Simulation summary

At the r2SCAN level, LuY15O24 (space group C2) (calculated at 300 K) shows a lattice thermal conductivity of 11 W/(m K), an isotopically pure lattice thermal conductivity of 11 W/(m K), a lattice thermal conductivity in 100 nm grains of 5.3 W/(m K), a lattice thermal diffusivity of 4.9 mm²/s, an isochoric heat capacity of 2.25 MJ/(m³ K) and a heat capacity weighted anharmonic linewidth percent of frequency of 1.3.

At the r2SCAN level, B 1s core-level photoemission in rhombohedral molybdenum diboride (reference: ZrB2, in space group 191) shows a binding energy from the Fermi level of 188.05 eV, a binding energy shift of 0.15 eV, an initial state part of the shift of 0.22 eV and a screening part of the shift of -0.06 eV.

According to r2SCAN, LaB2O4Cl (space group P-1) has a vibrational free energy (50 K) of 98 meV/atom, a vibrational free energy (100 K) of 96 meV/atom, a vibrational free energy (200 K) of 87 meV/atom, a vibrational free energy (298 K) of 71 meV/atom, a vibrational free energy (600 K) of -9 meV/atom and a vibrational free energy (1000 K) of -164 meV/atom.

According to r2SCAN, Ag2Ta4O11 (space group R-3c) has a highest phonon frequency of 891 cm-1, a highest longitudinal phonon frequency at gamma of 890 cm-1, a mean phonon frequency of 337 cm-1, a Debye temperature of the mean phonon frequency of 646 K, a widest phonon gap of 8 cm-1 and a zero point energy of 62.7 meV/atom.